aqueous cleavage of the Si-Cl bond of Si(OSiH3)2(OH)-Cl (a cluster model of SiO2 with leftover Cl) by HF, 3 further explicit waters, etchant at 1 mol/L, associative path
functional: LC-ωPBE-D3(BJ)/SMD//B3LYP-D4
remark: this method missed its lab check; in ωB97M-V/SMD it lies below a neighboring minimum, so is no barrier from that side
Gibbs energy of the Si–Cl cleavage transition state (TS2) at 25 °C measured from the reactants at infinite separation: 29.1 kJ/mol

non-crystalline In–Ga–Zn oxide with [In]:[Ga]:[Zn] = 2:1:1, O atom (bonded to 3 In and 1 Ga at 1.89 to 2.45 Å), defect-free, quenched sample 6
functional: LAK on r2SCAN geometries
remark: such values missed their lab check; a learned potential made the glass
C_Q(¹⁷O): 2.57 MHz

SiO2(101) (α-cristobalite, single SiOH: 4.9 nm⁻²), C atom (in C5H14InO; bonded to H, O and 2 C) of reacted InMe2(OiPr) (turned into C5H14InO (with H from the slab, on O)), coverage 0.61 per nm²
functional: PBEsol ΔSCF on r2SCAN+rVV10 geometries
remark: its lab check passed, but had no case like this; other products may be lower
EB(C 1s) (adsorbate-free surface E_vac = 0, calibrated to one experimental line): 292.70 eV

polar orthorhombic (Pca21) Hf0.5Zr0.5O2 with Y on 6.25% of the cation sites and compensating vacancies on 1.56% of the O sites, (001) film at +2% biaxial strain, one quasi-random Hf15Zr15Y2O63 cell, lowest unconstrained path found for polarization reversal in 32 formula units
functional: r2SCAN+rVV10
remark: not checked against measurements; the path passes a structure below both polar states; may be too low; its saddle is one of uniform reversal
energy barrier to polarisation reversal, ΔEb: 12.8 meV per formula unit

gas-phase reaction SiCl3(CH2CH2CH3) + cyclo[CH2SiH2CH2SiH2] → SiCl2(CH2CH2CH3)(CH2SiH2CH2SiH2Cl), second reactant: a molecular model of a carbosilane ring of two Si; surface modeled: a low-k organosilicate
functional: transition-state theory with Eckart tunneling on PW6B95-D3(BJ)//ωB97X-D3(BJ)
remark: not checked against measurements
log₁₀ of the second-order rate constant (cm³ molecule⁻¹ s⁻¹) in the infinite-pressure limit at 100 °C: -38.9
log₁₀ of the second-order rate constant (cm³ molecule⁻¹ s⁻¹) in the infinite-pressure limit at 200 °C: -34.1
log₁₀ of the second-order rate constant (cm³ molecule⁻¹ s⁻¹) in the infinite-pressure limit at 300 °C: -30.9
log₁₀ of the second-order rate constant (cm³ molecule⁻¹ s⁻¹) in the infinite-pressure limit at 400 °C: -28.6

AlMe3 adsorbed on fluorinated β-Ga2O3(010), with 2.9 terminal F and 8.7 bridging F per nm², coverage 0.73 per nm², intact
functional: RPA@PBEsol//r2SCAN+rVV10
remark: not checked against measurements; partly dissociated, with a bond stretched by over 18%; counts from the monomer, though the vapour can be largely dimers; the surface is metastable, as it has a lower form; at best metastable, as a reacted form is lower in r2SCAN+rVV10
adsorption energy, negative when adsorption is favourable: -1.78 eV

wurtzite Al0.83Sc0.17N doped with 50% Ga on the cation sites, stress-free, one quasi-random Ga24Al16Sc8N48 cell
functional: HSE06
remark: the same calculation in r2SCAN+rVV10 missed its lab check
ion-clamped dielectric constant perpendicular to c: 4.91
ion-clamped dielectric constant parallel to c: 5.06

dipolar dissociation (DD) channel e⁻ + TeH(CF3) → H⁻ + [Te(CF3)]⁺ + e⁻ (gas phase)
functional: ωB97M-V//ωB97X-D3(BJ)
remark: not checked against measurements
thermochemical reaction threshold ΔE(0 K): 11.22 eV

elementary step Ir(cyclo[CCHCHCHCH])(CH2CHCHCH2)(ads) → Ir(CH2CHCHCH2)(ads) + cyclo[CCHCHCHCH](ads) on the Ir(111) surface
functional: r2SCAN+rVV10//rev-vdW-DF2
remark: the same calculation in rev-vdW-DF2 missed its lab check; the saddle has no imaginary mode on a rigid slab
reaction barrier measured from the adsorbed reactant: 1.32 eV

elementary step cyclo[C(C(C)(CH3))CHCC(C)CHCH]* + O* -> cyclo[C(C(C)(CH2))CHCC(C)CHCH]* + OH* on the Ru(10-11) surface
functional: optB88-vdW//rev-vdW-DF2
remark: not checked against measurements
reaction energy E_rxn, non-interacting separate adsorbates: 0.71 eV

Si-doped tetragonal ZrO2 (P42/nmc) with 3.12% of the cation sites substituted, stress-free, one quasi-random Zr31SiO64 cell
functional: HSE06
remark: not checked against measurements
ε∞ (mean): 4.70

w-aluminum nitride, silver atom occupying an aluminum lattice site (AgAl), charge -2, no free-carrier scattering, 1e20 defects/cm³, averaged over directions
functional: HSE06 (partly with r2SCAN force constants) + T-matrix and Boltzmann transport
remark: the same calculation in r2SCAN missed its lab check on dopants that give free carriers; from a small supercell, whose images affect the defect strongly
κ_lat at 300 K with the defects modeled as pure mass disorder: 147 W/mK

freestanding (001)-oriented HfO2 thin film 6 cation layers thick, cut from the ferroelectric orthorhombic Pca2_1 phase, polar axis c, 1×2 cell, with 2 × (OH⁻ added on the positive face and H⁺ added on the negative face), doped with 1 La for Hf and 1 F for O per 52 Å² cell, dopants in the outermost cation layer at the polarization's positive face
functional: one-shot HSE06 on r2SCAN+rVV10 orbitals and geometries
remark: not checked against measurements
solution energy (taking up hexagonal La2O3 and HF and giving off monoclinic HfO2 and H2O): -2.283 eV per La

TiSi2 (Fddd), Sn migration by the vacancy mechanism, on Si's site, paired with a vacancy of Si, axes a < b < c
functional: optB86b-vdW on r2SCAN geometries
remark: not checked against measurements
solute–vacancy binding energy (positive = attractive): 0.39 eV

interstitial H in amorphous In-Ga-Zn oxide (In:Ga:Zn = 2:1:2), 25 sampled sites that can trap electrons, Fermi level at the conduction band minimum
functional: HSE06 (relaxed in HSE06)
remark: a learned potential made the glass
sites stable in the +1 charge state, as a share of all sites: 100 %

non-crystalline In–Ga–Zn oxide with [In]:[Ga]:[Zn] = 1:3:2, Ga atom (bonded to 4 O; 2.73 Å from the defect) at interstitial H (charge -1; as a hydroxyl; nearest metals Ga at 2.3 Å, Zn at 2.6 Å, Ga at 2.7 Å, Zn at 2.9 Å and Zn at 3.3 Å)
functional: r2SCAN
remark: such values missed their lab check; a learned potential made the glass; metals trap two of the electrons, and in HSE06 such forms are almost never as stable as charge +1
C_Q (e²qQ/h) of ⁷¹Ga: 19.9 MHz
asymmetry parameter of the nuclear quadrupole interaction: 0.48